DFT results

| Formula | Symmetry | Case | Method | Remark | Vacuum work function [eV] |
|---|---|---|---|---|---|
| tetragonal intermetallic WFePt₂(110) | P4/mmm | 5.8 Å thick | DFT-PBEsol | - | 4.98 |
| orthorhombic Nb₃AsP₂(010) | Fdd2 | 14.3 Å thick | DFT-PBEsol | - | 4.06 |
| orthorhombic manganese cobalt silicide Mn₅Co₆Si(001) | Immm | 5.9 Å thick | DFT-PBEsol | - | 4.88 |
| Fe2CoPdNi2 | - | (100) film, about 11 Å thick (on the ordered crystal's own axes), with Mn for the outermost Ni | DFT-r2SCAN | - | 3.73 |
| tetragonal intermetallic FeCo₂Ni₂(110) | I4mm | 5.2 Å thick | DFT-r2SCAN | - | 4.57 |
| tetragonal intermetallic Ba₈Ca(110) | I4/mmm | 9.0 Å thick | HISS | - | 2.29 |
| MoCo2Pt | - | (100) film, about 7 Å thick | DFT-r2SCAN | doubtful | 4.83 |
| monoclinic lanthanum aluminum germanide La₃Al₄Ge₂(010) | C2/m | 6.5 Å thick | DFT-r2SCAN | - | 3.92 |
| orthorhombic ordered NbAs₀.₅P₀.₅(010) | Imm2 | 15.3 Å thick | DFT-PBEsol | - | 4.64 |
| tetragonal intermetallic TaNi₄Al₅(110) | P4/mmm | 4.0 Å thick | DFT-r2SCAN | - | 4.60 |
| tetragonal Sc₅SiSe₄(100) | I4/m | 12.8 Å thick | DFT-PBEsol | - | 3.16 |
| orthorhombic chromium molybdenum arsenide CrMoAs₂(010) | Pmc2₁ | 6.2 Å thick | r2SCAN+rVV10 | - | 3.43 |